Simulation summary

Within r2SCAN+rVV10, Cr (single atom) / free-standing pristine 1L 1T-SnS₂ (at the transition state for crossing the sheet) is found to have an out-of-plane distance from the centre plane of the sheet of 0.02 angstrom, a Cr Bader charge of 1.03 e, a site-projected moment of Cr (Hirshfeld scheme) of 2.68 μB, a N↑ − N↓ of 2 μB, a minimum Cr–S separation of 2.25 angstrom and a minimum Cr–Sn separation of 2.50 angstrom.
Within r2SCAN+rVV10, Y single atom on suspended monolayer h-BN containing a four-atom vacancy cluster (N + 3 nearest neighbours) (at the transition state for crossing the sheet) is found to have an out-of-plane distance from the centre plane of the sheet of 0.05 angstrom, an Y Bader charge of 2.23 e, a site-projected moment of Y (Hirshfeld scheme) of 0.04 μB, a N↑ − N↓ of 3 μB, a minimum Y–N separation of 2.37 angstrom and a minimum Y–B separation of 2.82 angstrom.
Within r2SCAN+rVV10, Na (single atom) / free-standing pristine 1L 1T-HfSe₂ (at its adsorption site) (remark: this method missed its lab check) is found to have an out-of-plane distance from the centre plane of the sheet of 3.39 angstrom.
one Ne atom on free-standing monolayer h-BN with a six-atom hole (one ring) whose 6 rim atoms each carry one H (physically adsorbed) was studied in r2SCAN+rVV10, where its out-of-plane distance from the sheet's midplane equals 2.20 angstrom, its lateral distance from the defect center equals 0.11 angstrom, its Bader charge q on the Ne atom equals -0.01 e, its nearest-neighbor distance from guest Ne to sheet H equals 2.84 angstrom, its maximum displacement of the membrane atoms equals 0.17 angstrom and its total m_spin equals 0.00 μB.